Simulation summary

| Crystal | Space group | Functional | Remark | Highest optical phonon frequency at Γ [cm-1] |
|---|---|---|---|---|
| Bi2MnTe4 | R-3m | PBEsol | without LO-TO splitting | 149 |